Relaxed structures from a DFT study of N at the Σ5 (310)[001] symmetric tilt grain boundary in bcc W

They can include metastable forms and reference structures, such as a clean host or a free molecule. Learned potentials proposed many of the starting structures, and made any amorphous part.

A slab (NW130), relaxed in r2SCAN with the first 15 atoms held:
131
Lattice="7.9225 5.0106 0 -7.9225 5.0106 0 0 0 37.97" pbc="T T F"
W -0.352 1.51 18.25
W -5.105 6.521 18.25
W -1.937 6.521 18.25
W 1.232 6.521 18.25
W 4.401 6.521 18.25
W -6.332 4.482 19.484
W -3.163 4.482 19.484
W 0.006 4.482 19.484
W 3.174 4.482 19.484
W 6.343 4.482 19.484
W 0.369 1.511 20.71
W -4.384 6.522 20.71
W -1.216 6.522 20.71
W 1.953 6.522 20.71
W 5.122 6.522 20.71
W -6.628 5.438 6.496
W -3.459 5.438 6.496
W -0.29 5.438 6.496
W 2.879 5.438 6.496
W 6.048 5.438 6.496
W -5.046 3.554 7.308
W -1.877 3.554 7.308
W 1.292 3.554 7.308
W 4.461 3.554 7.308
W -0.292 8.564 7.308
W -0.291 1.513 8.281
W -5.044 6.524 8.281
W -1.875 6.524 8.281
W 1.294 6.524 8.281
W 4.463 6.524 8.281
W -6.627 4.502 9.32
W -3.458 4.502 9.32
W -0.289 4.502 9.32
W 2.88 4.502 9.32
W 6.049 4.502 9.32
W -1.873 2.493 10.306
W 1.296 2.493 10.306
W -3.458 7.504 10.306
W -0.289 7.504 10.306
W 2.88 7.504 10.306
W -0.292 0.5 11.309
W -5.046 5.51 11.309
W -1.877 5.51 11.309
W 1.292 5.51 11.309
W 4.461 5.51 11.309
W -3.464 3.51 12.31
W -0.295 3.51 12.31
W 2.874 3.51 12.31
W -1.88 8.521 12.31
W 1.289 8.521 12.31
W -1.873 1.505 13.316
W 1.296 1.505 13.316
W -3.458 6.515 13.316
W -0.289 6.515 13.316
W 2.88 6.516 13.316
W -5.042 4.514 14.317
W -1.873 4.515 14.317
W 1.297 4.515 14.317
W 4.465 4.514 14.317
W -0.288 9.525 14.317
W -3.462 2.517 15.304
W -0.293 2.517 15.304
W 2.876 2.517 15.304
W -1.877 7.527 15.304
W 1.292 7.527 15.304
W -6.629 5.504 16.316
W -3.46 5.504 16.316
W -0.291 5.504 16.316
W 2.878 5.504 16.316
W 6.047 5.504 16.316
W -5.04 3.517 17.336
W -1.871 3.518 17.336
W 1.298 3.517 17.336
W 4.467 3.518 17.337
W -0.286 8.528 17.337
W -4.455 3.519 21.631
W -1.286 3.519 21.631
W 1.883 3.518 21.631
W 5.052 3.518 21.632
W 0.298 8.529 21.631
W -6.034 5.505 22.649
W -2.867 5.504 22.649
W 0.302 5.505 22.649
W 6.642 5.505 22.65
W 3.472 5.504 22.651
W -2.864 2.515 23.659
W 0.305 2.515 23.658
W 3.473 2.514 23.66
W -1.282 7.526 23.658
W 1.888 7.526 23.659
W -1.283 4.511 24.65
W 1.886 4.512 24.649
W 5.053 4.512 24.65
W 0.301 9.521 24.65
W -4.452 4.51 24.65
W -1.284 1.504 25.647
W 1.887 1.504 25.65
W -2.871 6.515 25.65
W 0.3 6.514 25.647
W 3.469 6.516 25.649
W -2.865 3.507 26.662
W 0.304 3.502 26.65
W 3.474 3.503 26.655
W -1.278 8.513 26.651
W 1.891 8.518 26.662
W 0.305 0.485 27.652
W -4.448 5.499 27.665
W -1.279 5.496 27.651
W 1.884 5.502 27.65
W 5.065 5.502 27.65
W -1.278 2.497 28.643
W 0.301 7.507 28.643
W 1.886 2.501 28.659
W -2.863 7.511 28.659
W 3.473 7.5 28.65
W -6.036 4.507 29.701
W -2.868 4.508 29.702
W 0.286 4.539 29.663
W 3.47 4.527 29.658
W 6.655 4.54 29.663
W 0.313 1.573 30.625
W -1.296 6.584 30.625
W -4.453 6.506 30.656
W 1.873 6.537 30.677
W 5.066 6.537 30.676
W -4.448 3.386 31.475
W -1.238 3.454 31.466
W 5.008 3.486 31.55
W 0.262 8.464 31.466
W 1.937 3.485 31.551
N 3.473 2.717 32.448

A slab (NW130), relaxed in r2SCAN with the first 15 atoms held:
131
Lattice="7.9225 5.0106 0 -7.9225 5.0106 0 0 0 37.97" pbc="T T F"
W -0.352 1.51 18.25
W -5.105 6.521 18.25
W -1.937 6.521 18.25
W 1.232 6.521 18.25
W 4.401 6.521 18.25
W -6.332 4.482 19.484
W -3.163 4.482 19.484
W 0.006 4.482 19.484
W 3.174 4.482 19.484
W 6.343 4.482 19.484
W 0.369 1.511 20.71
W -4.384 6.522 20.71
W -1.216 6.522 20.71
W 1.953 6.522 20.71
W 5.122 6.522 20.71
N 2.876 2.146 6.37
W -0.287 5.395 6.476
W 6.041 5.395 6.476
W -6.558 5.616 6.49
W -3.533 5.614 6.488
W 2.88 5.78 6.464
W 1.353 3.524 7.232
W 4.398 3.522 7.232
W -5.047 3.533 7.28
W -1.891 3.581 7.303
W -0.282 8.59 7.304
W -0.292 1.532 8.268
W -1.878 6.543 8.268
W 1.275 6.528 8.292
W 4.479 6.527 8.293
W -5.046 6.49 8.43
W -6.648 4.498 9.314
W -3.44 4.497 9.313
W -0.289 4.497 9.312
W 2.879 4.52 9.276
W 6.046 4.497 9.313
W -1.868 2.5 10.313
W 1.28 2.516 10.313
W -3.446 7.527 10.314
W -0.296 7.51 10.314
W 2.878 7.516 10.304
W -0.296 0.506 11.302
W -5.047 5.512 11.326
W -1.875 5.516 11.302
W 1.29 5.516 11.303
W 4.461 5.516 11.303
W -3.464 3.516 12.312
W -0.297 3.515 12.314
W 2.873 3.524 12.306
W -1.88 8.526 12.315
W 1.288 8.527 12.311
W -1.875 1.506 13.318
W 1.295 1.511 13.316
W -3.459 6.521 13.317
W -0.289 6.517 13.318
W 2.879 6.522 13.31
W -5.042 4.517 14.321
W -1.874 4.519 14.313
W 1.297 4.518 14.318
W 4.465 4.518 14.317
W -0.287 9.529 14.314
W -3.463 2.519 15.304
W -0.292 2.519 15.306
W 2.876 2.52 15.301
W -1.878 7.53 15.307
W 1.292 7.529 15.304
W -6.629 5.507 16.317
W -3.461 5.506 16.317
W -0.292 5.506 16.317
W 2.877 5.507 16.314
W 6.046 5.506 16.317
W -5.039 3.517 17.338
W -1.871 3.519 17.334
W 1.299 3.518 17.337
W 4.467 3.519 17.337
W -0.286 8.53 17.334
W -4.455 3.519 21.631
W -1.286 3.519 21.631
W 1.883 3.519 21.632
W 5.052 3.519 21.631
W 0.298 8.529 21.631
W -6.036 5.505 22.65
W -2.867 5.505 22.65
W 0.302 5.505 22.65
W 3.471 5.505 22.65
W 6.64 5.505 22.65
W -2.865 2.516 23.659
W 0.303 2.516 23.659
W 3.473 2.516 23.659
W -1.281 7.527 23.659
W 1.888 7.527 23.659
W -4.453 4.513 24.65
W -1.284 4.513 24.65
W 1.885 4.513 24.65
W 5.054 4.513 24.65
W 0.301 9.523 24.65
W -1.285 1.505 25.647
W 1.885 1.505 25.647
W -2.869 6.515 25.647
W 0.3 6.515 25.647
W 3.469 6.515 25.647
W -2.865 3.507 26.656
W 0.304 3.507 26.656
W 3.473 3.507 26.656
W -1.281 8.517 26.656
W 1.889 8.517 26.656
W 0.305 0.49 27.658
W -4.449 5.5 27.658
W -1.28 5.5 27.658
W 1.889 5.5 27.658
W 5.058 5.5 27.658
W -1.281 2.497 28.641
W 1.888 2.497 28.641
W -2.865 7.508 28.641
W 0.303 7.508 28.641
W 3.472 7.508 28.641
W -6.038 4.519 29.682
W -2.869 4.519 29.682
W 0.3 4.519 29.682
W 3.469 4.519 29.682
W 6.638 4.519 29.682
W 0.299 1.55 30.657
W -4.454 6.561 30.657
W -1.285 6.561 30.657
W 1.884 6.561 30.657
W 5.053 6.561 30.657
W -4.45 3.434 31.466
W -1.281 3.434 31.466
W 1.888 3.434 31.466
W 5.057 3.434 31.466
W 0.304 8.445 31.466
